Calculated properties

At the HSE06 ΔSCF on r2SCAN+rVV10 geometries level, a surface Hf atom (bonded to 6 O, and to N of the adsorbate; 1.7 Å below the adsorbate-free surface's top heavy atom) beside the adsorbed product of the step O-Hf(NEtMe)3* + H2O → O-Hf(NEtMe)2(OH)* + HNEtMe (earlier: Hf(NEtMe)4 binds at O-H and loses NEtMe as HNEtMe) on hydroxylated m-HfO2(-111) slab with 2.3 singly coordinated and 2.3 bridge-bonded OH groups per nm² of surface (coverage 0.76 per nm²) (remark: its lab check passed, but had no case like this; the product may have lower forms; less sure for a transition metal in a compound) shows a ΔBE(Hf 4f7/2) vs. the substrate peak of 0.10 eV. According to HSE06 ΔSCF on r2SCAN+rVV10 geometries, a Hf atom (in C12H33HfN4; bonded to 4 N, and to O of the surface) of reacted Hf(NEtMe)4 (turned into C12H33HfN4 (with H from the slab, on O)) on α-SiO2(0001) (quartz) with 9.7 geminal Si–OH groups per nm² (coverage 0.70 per nm²) (remark: not checked against measurements; other products may be lower; less sure for a transition metal in a compound) has a Hf 4f7/2 binding energy minus that of Hf coordinated to 4 N in gas-phase TEMAHf of 0.51 eV.